First-principles data

transition-state theory on r2SCAN+rVV10 (no better than guessing on published processes) gives the initial uptake of tetrakis(dimethylamido)hafnium after the inhibitor hexafluoroacetylacetone (enol) (100 Pa; a layer with a one-molecule gap in each cell wherever it stays) on bare W(110) versus amorphous Si3N4 with 4.3 NH2 and 4.3 NH per nm² (precursor at 10 Pa) (remark: this method missed its lab check on sticking probabilities; first steps on ideal surfaces, not a film's selectivity; one patch of a glass that a learned potential made; the slab has a lower form; this approach missed its lab check on selectivity; uptake on Si3N4 may be too low; uptake on W(110) may be too high) a log10 of the uptake rate on W(110) over that on Si3N4 (150 °C) of 2.6, a log10 of the uptake rate on W(110) over that on Si3N4 (250 °C) of 3.7 and a log10 of the uptake rate on W(110) over that on Si3N4 (350 °C) of 3.5.